Simulation summary

| Compound | Case | Theory | Remark | Reaction threshold energy from thermochemistry at 0 K [eV] |
|---|---|---|---|---|
| gas-phase ion-pair formation e⁻ + ZnMe(OiPr) → ZnMe⁻ + OiPr⁺ (rearranged) + e⁻ | - | ωB97M-V//ωB97X-D3(BJ) | not checked against measurements | 8.55 |
| the gas-phase ion-pair formation e⁻ + GeFBr → GeF⁺ + Br⁻ + e⁻ | - | ωB97M-V//ωB97X-D3(BJ) | not checked against measurements | 7.72 |
| the gas-phase dissociative ionization e⁻ + Ge(OH)(Me-amd) → Ge(Me-amd)⁺ + OH + 2 e⁻ | Me-amd: N,N'-dimethylacetamidinato | PBE0-D3(BJ)//ωB97X-D3(BJ) | not checked against measurements | 9.73 |
| gas-phase dissociative electron attachment e⁻ + V(OiPr) → V + OiPr⁻ | - | PBE0-D3(BJ)//ωB97X-D3(BJ) | not checked against measurements; a ground state's spin is unsure | 2.58 |
| gas-phase negative ion formation via e⁻ + InF2 → InF + F⁻ | - | r²SCAN-D4//ωB97X-D3(BJ) | not checked against measurements | -0.53 |
| gas-phase dissociative ionization e⁻ + Nb(NEt2) → Nb⁺ + NEt2 + 2 e⁻ | - | r²SCAN-D4//ωB97X-D3(BJ) | not checked against measurements; an atom's spin-orbit lowering may be too small | 10.36 |
| dissociative attachment process e + WCl5(NCO) → Cl + WCl4(NCO)⁻ in the gas phase | - | PBE0-D3(BJ)//ωB97X-D3(BJ) | not checked against measurements | -1.00 |
| the gas-phase dissociative electron attachment e⁻ + Si(OMe)3(O2CH) → Si(OMe)3 + O2CH⁻ | - | B2GP-PLYP-D3(BJ)//ωB97X-D3(BJ) | not checked against measurements | 2.02 |